Simulation summary

formula & system & functional & remark & result \\
\hline
polar orthorhombic (Pca21) ZrO₂ with Sn on 6.25% of the cation sites & (001) layer under equibiaxial strain of -2%, one Zr₃₀Sn₂O₆₄ special quasi-random cell, domain-wall-free switching with interchange of spacer and polar sublayers & DFT-LDA & not checked against measurements & energy barrier to polarisation reversal, ΔEb 38.1 meV per formula unit; energy of the switched state relative to the initial state, with the dopant sites unchanged 0.0 meV per formula unit; half of the polarisation reversal 2P_s along the c-axis 60.9 μC cm⁻² \\
wurtzite GaN alloyed with Zn and Ge at 4.17% and 4.17% of the cation sites, respectively & zero stress, single Ga₄₄Zn₂Ge₂N₄₈ SQS, lowest-energy unconstrained switching path found, 48 f.u. reversed & r2SCAN+rVV10 & not checked against measurements & energy barrier to polarisation reversal, ΔEb 121.3 meV per formula unit \\
wurtzite GaN alloyed with Li and Hf at 12.5% and 25% of the cation sites, respectively & zero stress, single Ga₃₀Hf₁₂Li₆N₄₈ SQS, lowest-energy unconstrained switching path found, 48 f.u. reversed & GGA-PBEsol & not checked against measurements & energy barrier to polarisation reversal, ΔEb 64.0 meV per formula unit \\
polar orthorhombic Hf₀.₅Zr₀.₅O₂ (space group 29) with cation-site Sr at 6.25% and compensating O vacancies on 3.12% of the O sublattice & (001)-oriented film at 0% epitaxial strain, biaxial, one Hf₁₅Zr₁₅Sr₂O₆₂ special quasirandom structure, uniform switching through the Pbcm phase, oxygen ions passing through the cation planes & DFT-LDA & not checked against measurements & energy barrier to polarisation reversal, ΔEb 133.5 meV per formula unit; energy of the switched state relative to the initial state, with the dopant sites unchanged 0.4 meV per formula unit; half of the polarisation reversal 2P_s along the c-axis 62.5 μC cm⁻² \\